CuLi2S2 (I-4) by DFT-PBE -> configurational energy relative to the ordered P-4m2 structure containing 67% unlike pairs 38.86 meV per atom
NbLi2Se2 (Fmm2) by AM05 (remark: doubtful: it includes the strain energy of another functional's geometry) -> configurational energy relative to the ordered P-4m2 structure containing 67% unlike pairs -81.97 meV per atom